compound; case; functional; remark; net Bader charge of the lanthanum atom under attack [e]; Bader charge on the leaving O atom [e]
a-LaAlO3; reaction La-O + CH3OH → La-OCH3 + H-O of one molecule with one La-O bond, at one 2.64 Å bond picked as typical, with the attacked La bonded to 7 O, and the leaving O to 2 Al and 1 La at angles of 92° and 113° to the bond, before the molecule comes; r2SCAN+rVV10; a learned potential made the glass; 2.14; -1.63